First-principles data

1. hydroxylated monoclinic HfO2(-111), with 2.3 terminal OH and 2.3 bridging OH per nm², band of the Hf-N stretch of NH bonded to C and Hf (mixed with the skeletal bend at CH bonded to two C; bend of NH bonded to C and Hf; the higher in wavenumber of 2 such; one mode per cell) at the reacting site after the step OH* + aniline → NHPh* + H2O, 1.3 nm² cell: DFT (PBEsol) (remark: the product may have lower forms) average bond length for the stretching mode 2.133 Å
2. indium gallium oxide (amorphous, 1 In per 2 Ga), O atom (bonded to 2 In and 1 Ga; to 2 In and 2 Ga without the defect; 2.48 Å from the defect) at an O vacancy holding two H (charge +2; as one H on metal and a hydroxyl; the missing O was bonded to 2 Ga; nearest metals Ga at 1.8 Å, Ga at 2.0 Å, Ga at 2.7 Å, In at 3.3 Å and In at 3.5 Å): r2SCAN meta-GGA (remark: not checked against measurements; a learned potential made the glass; without the cell's charged background, about 0.2 eV higher per unit of positive charge; with the core hole its sign may differ) initial-state O 1s binding energy relative to the average for oxygen in the defect-free film -0.22 eV, initial-state contribution to the O 1s binding energy shift, referenced to the same atom with no defect present -0.18 eV
3. an S vacancy with added N near the interface of amorphous HfO2 on monolayer MoS2, 1.5 Å into the monolayer MoS2 from interface 1: HISS (remark: one site in one model; shallow levels aren't counted) equilibrium charge state at E_F = E_VBM of monolayer MoS2 1 e, energetically favored charge state for a Fermi energy at the bottom of the conduction band of single-layer MoS2 -1 e
4. gas-phase formation of SiBr3I and AlBrI2 from SiBr4 and AlI3 via ligand exchange: ωB97M-V//ωB97X-D3(BJ) (remark: not checked against measurements) activation enthalpy at 298 K relative to the separated reactants on the singlet surface 69.9 kJ mol⁻¹